{"formula": "bare Mo(110) versus amorphous Si3N4 with surface densities of 4.3 nm⁻² NH2 and 4.3 nm⁻² NH", "case": "initial uptake of MoCl5 after the inhibitor 2,2,6,6-tetramethyl-3,5-heptanedione (enol) (100 Pa; a full layer wherever it stays), precursor at 10 Pa", "xc": "transition-state theory on r²SCAN+rVV10 (no better than guessing on published processes)", "remark": "this method missed its lab check on sticking probabilities; first steps on ideal surfaces, not a film's selectivity; one patch of a glass that a learned potential made; the slab has a lower form; this approach missed its lab check on selectivity; uptake on Mo(110) may be too high; uptake on Si3N4 may be too high", "log10 of the uptake rate on Mo(110) over that on Si3N4 (250 °C)": 0.0, "log10 of the uptake rate on Mo(110) over that on Si3N4 (400 °C)": 0.1, "log10 of the uptake rate on Mo(110) over that on Si3N4 (550 °C)": 0.5}